Simulation summary

| Formula | Space group | Functional | Remark | Enthalpy of formation [eV per atom] |
|---|---|---|---|---|
| yttrium copper silicide (YCu₂Si) | Cmcm | PET-OMAD-S (machine-learned potential) | - | -0.5 |
| barium strontium zinc telluride (BaSr₂ZnTe₄) | P2/m | optB88-vdW | doubtful: it includes the strain energy of another functional's geometry | -1.3 |